In4Pd5Pt4 (P-1, #2), Ga_In, 1 in every 8 substituted
functional: HSE06
remark: doubtful: it includes the strain energy of another functional's geometry
substitution energy: -0.1 eV

NbS2, P_S in a sheet, 1 in every 24 substituted
functional: r2SCAN
remark: doubtful: the cells may differ in a second way, such as a distortion that only some of them made, so their differences needn't come from the stated change
substitution energy: 1.3 eV

Y2CaSe4 (P2/m, #10), Te_Se (5-fold site), 1 in every 16 substituted
functional: PBEsol
substitution energy: 0.9 eV

AuYOSe (Cmme, #67), N_O, 1 in every 8 substituted
functional: r2SCAN
substitution energy: 4.7 eV